Computed values

Q: What does r²SCAN give for an O atom (bonded to 1 In, 1 Ga and 1 Zn; 3.98 Å from the defect) at an O vacancy holding one H (charge +1; as H on metal; the missing O was bonded to 2 In, 1 Ga and 1 Zn; nearest metals Ga at 2.0 Å, In at 2.0 Å, In at 2.5 Å, Zn at 2.8 Å and Zn at 3.5 Å) in amorphous InGaZnO4 of low density (4.75 g/cm³) (remark: not checked against measurements; a learned potential made the glass; without the cell's charged background, about 0.2 eV higher per unit of positive charge; with the core hole its sign may differ)?
A: The initial-state O 1s core-level binding energy shift relative to the O average in the defect-free film is 0.45 eV and the O 1s BE shift (initial state only, same atom, defective minus pristine) is 0.00 eV.

Task: estimate the r²SCAN result for an O atom (bonded to 3 Ga and 1 Zn; 2.57 Å from the defect) at an O vacancy (charge 0; the missing O was bonded to 2 Ga and 1 Zn; nearest metals Ga at 1.5 Å, Ga at 1.6 Å, Zn at 2.0 Å, Zn at 2.7 Å and Zn at 3.6 Å) in amorphous gallium-zinc oxide (1:2 Ga:Zn) (remark: not checked against measurements; a learned potential made the glass; with the core hole its sign may differ).
Answer: initial-state O 1s core-level binding energy shift relative to the O average in the defect-free film 0.65 eV and O 1s BE shift (initial state only, same atom, defective minus pristine) 0.01 eV